Calculated properties

- CdGaCl4 in P-1: rev-vdW-DF2 total magnetic moment per atom 0.00 μ_B/atom
- PdFeKF6 in P4/nmm: r2SCAN+U total magnetic moment per atom 0.33 μ_B/atom
- KScW2O8 in P-3m1: HSE06 hybrid DFT total magnetic moment per atom 0.00 μ_B/atom
- sulvanite-type TaCu3Te4: HSEsol total magnetic moment per atom 0.00 μ_B/atom